DFT results

- AlIrO4 (Pmmm), Pmmm-type order, 0% pairs of dissimilar atoms: PBEsol magnetic moment 0.04 μB/atom
- Eu3HgSTe3 (R3m), biaxially strained by +1% in the (11-20) plane: r2SCAN magnetic moment 2.62 μB/atom